Simulation summary

1. 4H-SiC (P6_3mc, #186), C-Mg pair (C_Si–Mg_Si), 4H polytype, charge -1, spin 1/2, on the quasi-cubic site of Si and the quasi-cubic site of Si, about C1 symmetry, nucleus: Si with 4 C at 1.87 to 1.92 Å, 4.29 Å from the atom with the most spin: DFT-HSE06 (remark: the isotropic part lacks core polarization) ²⁹Si A-tensor principal component of least magnitude -1.69 MHz, median-magnitude eigenvalue of A(²⁹Si) -2.09 MHz, silicon-29 hyperfine interaction along the principal axis of strongest coupling -11.9 MHz
2. melt-quenched amorphous InGaZnO4 (quench rate 3 K/ps), In atom (neighbours O at 2.19, 2.20, 2.20, 2.29 and 2.63 Å; H at 1.76 Å; nearest metal Zn at 3.03 Å; 1.76 Å from the defect) at an O vacancy holding two H (charge 0; as two H on metals; the missing O was bonded to 2 In and 2 Zn; nearest metals In at 2.0 Å, Zn at 2.0 Å, Zn at 2.2 Å, In at 2.7 Å and Ga at 3.3 Å): LAK ΔSCF on r2SCAN geometries (remark: not checked against measurements; a learned potential made the glass) core-electron binding energy shift ΔCEBE of In 3d from the In mean in the defect-free film 0.52 eV
3. interstitial B at the coincidence interface of B20 CoSi(001) with Ta-terminated WC-type TaN(0001), interfacial solute density of one atom per 1.54 nm², 8:21 surface cells in coincidence at 0°, TaN side strained by -0.5% and -1.5%: RPBE (remark: the same calculation in r2SCAN missed its lab check; an idealized interface, with no sites tried inside the TaN; the interface was relaxed in a higher electronic state; the host has moments that may be an artifact; the conductor would break within itself first) Rice-Wang ΔW_sep per solute, solute retained on the cleaved TaN surface (< 0 embrittling) 0.09 eV
4. COOH* on Hf/N-terminated HfN(100): rev-vdW-DF2 shortest O-Hf distance (adsorbate O, surface Hf) 2.24 Å, shortest C-Hf distance (adsorbate C, surface Hf) 2.39 Å, d_max(O-C) within the adsorbate 1.35 Å, intra-adsorbate O–H bond length 0.99 Å
5. hexagonal Ti2AlC (P6_3/mmc, #194), W hopping between interstitial positions: DFT-r2SCAN (remark: not checked against measurements; a lower, disordered structure isn't counted; a lower path may be missing) migration energy in the (001) plane 0.28 eV, upper bound on the 3D migration barrier 6.66 eV, highest saddle-point energy along the W diffusion path relative to bulk W 3.00 eV, E_m for the direct interstitial mechanism, solute never residing on a host site 0.27 eV
6. diamond (C), Be-vacancy pair (Be_C–V_C), charge -2, spin 1, about C3v symmetry, nucleus: C with 4 C at 1.52 to 1.56 Å, 1.52 Å from the atom with the most spin, mean of 3 alike: r2SCAN on HSE06 geometries (remark: in a test radical the isotropic part was over 25% off the all-electron value) isotropic HFCC for ¹³C -9.13 MHz, ¹³C anisotropic hyperfine parameter b (A∥ = a + 2b) 0.56 MHz
7. a bilayer of HfSSe (S-Hf-Se from the bottom) on SnS2 midway between AbC AcB and AbC BaC stacking, sites lettered from the bottom, anions in capitals, strained to a common lattice: optB86b-vdW (remark: not checked against measurements; sensitive to the choice of valence shells) E − E(AbC AcB) 8.08 meV per unit cell, vertical distance between the nearest atomic planes of adjacent layers 3.102 Å
8. ordered Hf0.5Zr0.5O2 (P-1, #2), substitutional Re on the Zr site, ordered phase of the alloy: DFT-r2SCAN (remark: the spin is unsure) Re site-projected magnetic moment inside the PAW augmentation sphere, defect charge -1 1.77 μ_B, Re site-projected magnetic moment inside the PAW augmentation sphere, defect charge -2 0.95 μ_B, Re site-projected magnetic moment inside the PAW augmentation sphere, defect charge -4 0.87 μ_B
9. reaction Rh(EtCp)(cod)* → Rh(cyclo[C(CHCH3)CHCHCHCH])(cod)* + H* on Rh(211) precovered with 7.3 CO per nm², 1.78 nm² cell, cod: 1,5-cyclooctadiene: RPBE//rev-vdW-DF2 (remark: the barrier may be too high, as the path starts above the reactants' lowest state) energy of the activated complex relative to the reactant in the gas phase 4.71 eV, transition-state energy relative to that on the clean surface, both referenced to the gas phase 3.68 eV
10. reaction N2O* → N2* + O* on Ru(0001) precovered with 0.6 p-cymene per nm², 1.59 nm² cell, cymene: p-cymene: harmonic transition-state theory on rev-vdW-DF2 (remark: this method missed its lab check on clean surfaces' barriers; any barrier to entering the layer is left out) log10 of the reactive sticking coefficient at 300 °C, neglecting site blocking by the layer 0.0
11. ZnSe, substitutional H on the Se site, off-centre H configuration, q = +1, n_def = 1 × 10^20 cm^-3, phonon–electron scattering omitted: HSE06 (partly with r2SCAN force constants) + T-matrix and Boltzmann transport (remark: the same calculation in r2SCAN missed its lab check on dopants that give free carriers; the defect's scattering is probably a little low) average rate of phonon scattering by defects at 0.5 THz from bond-stiffness changes alone 0.33 ns⁻¹, average rate of phonon scattering by defects at 1 THz from bond-stiffness changes alone 12 ns⁻¹, average rate of phonon scattering by defects at 1.5 THz from bond-stiffness changes alone 110 ns⁻¹, average rate of phonon scattering by defects at 2 THz from bond-stiffness changes alone 69 ns⁻¹, average rate of phonon scattering by defects at 3 THz from bond-stiffness changes alone 63 ns⁻¹
12. amorphous oxide with a metal composition of In:Ga:Zn = 4:1:1, O atom (neighbours Ga at 1.80 Å (which has 4 O), In at 2.08 Å (5 O), In at 2.11 Å (6 O)), defect-free, melt-quenched sample 5: r2SCAN ΔSCF (remark: not checked against measurements; a learned potential made the glass) core-electron binding energy shift ΔCEBE of O 1s from the O mean in the defect-free film 0.28 eV